* GaNbWO6 (space group No. 102): DFT (r2SCAN) mean atomic volume 10.9 A^3/atom
* CrV2O2F4 (space group No. 31): r2SCAN+U net magnetic moment μ 0.89 μB/atom
* ZnGe3Sb2 (space group No. 51): r2SCAN+rVV10 B_0 59 GPa
* Bi (space group I41/a): r2SCAN+rVV10 D_calc 9.37 g/cm^3, E_compound − E_competing phases 94 meV/atom, energy of cohesion 2.43 eV/atom, electronic density of states at the Fermi level N(E_F) 0.22 per eV per atom; vs expt.: Bi (R-3m): cohesive energy 49.7 kcal/mol (heat of atomization); Bi (native bismuth, R-3m): density 9.8 g/cm³
* Mg3ZrO5 (space group No. 7): DFT (r2SCAN) net magnetic moment μ 0.00 μB/atom
* Li2AcV2O6 (space group I4/mmm): DFT (r2SCAN) net magnetic moment μ 0.00 μB/atom
* FeScTaO5 (space group Cmc21): r2SCAN+U formation enthalpy -3.02 eV/atom
* FeCrV2O8 (space group No. 1): r2SCAN+U (remark: the magnetic order is undecided) highest magnetic moment on any atom 3.77 Bohr magnetons, μ_0M 0.00 T
* NbMoC2 (space group No. 166): DFT (r2SCAN) shear modulus of elasticity 178 GPa, E-modulus 453 GPa
* zinc-blende AlP: r2SCAN+rVV10 shear modulus of elasticity 51 GPa, E-modulus 129 GPa
* BaSiBi (space group P63/mmc): DFT (r2SCAN) formation enthalpy -0.42 eV/atom
* InAl2TiO6 (space group No. 60): r2SCAN+U (remark: the magnetic order is undecided) net magnetic moment μ 0.10 μB/atom
* PtGeO3 (space group No. 14): DFT (r2SCAN) mean atomic volume 10.5 A^3/atom
* LiFe2Pd3Al6 (space group P-3m1): DFT (r2SCAN) shear modulus of elasticity 71 GPa, E-modulus 181 GPa
* MgZr(BO3)2 (space group No. 15): DFT (r2SCAN) B_0 176 GPa
* La2Fe2GaGe3 (space group P1): DFT (r2SCAN) calculated band gap 0.00 eV
* Cu4TaO4 (space group No. 1): DFT (r2SCAN) calculated band gap 0.00 eV
* CdSb4Te4 (space group No. 164): r2SCAN+D4 net magnetic moment μ 0.00 μB/atom
* PdNbO4 (space group No. 15), spin polarization neglected: DFT (r2SCAN) formation enthalpy -1.84 eV/atom
* BiCoGaO4(O2) (space group No. 62): r2SCAN+U+rVV10 (remark: the magnetic order is undecided) net magnetic moment μ 0.11 μB/atom
* ScPt2Zn(331) (space group No. 225): DFT (r2SCAN) E_vac − E_F 4.35 eV
* Li2Co2NiRh3 (space group No. 187): DFT (PBEsol) formation enthalpy 0.00 eV/atom
* Sr3VO5 (space group No. 140): r2SCAN+U formation enthalpy -3.01 eV/atom
* ZrBeB (space group P63/mmc): DFT (r2SCAN) net magnetic moment μ 0.00 μB/atom